Computed values

DFT-PBEsol run on wurtzite AlN finished: average electron effective mass = 0.30 m₀
DFT-PBE run on A15 Ta3Sn finished: density of states within about 0.2 eV of the Fermi energy = 1.119 states/eV per atom